Calculated properties

Q: What does LAK on r2SCAN geometries give for AlN:Pb (P63mc, [Pb] = 1.3×10²¹ cm⁻³, 2.78% of Al sites) (neutral dopants in a periodic supercell, undoped r2SCAN lattice parameters, without SOC) (remark: not checked against measurements)?
A: The calculated mean energy of the minority-spin Pb s level in the gap (above the valence band edge) is 3.76 eV, the calculated bottom of the minority-spin Pb s level in the gap (above the valence band edge) is 3.59 eV, the calculated top of the minority-spin Pb s level in the gap (above the valence band edge) is 3.85 eV, the filling of the minority-spin Pb s level in the gap is 0.0 % and the share on Pb of the minority-spin Pb s level in the gap is 36 %.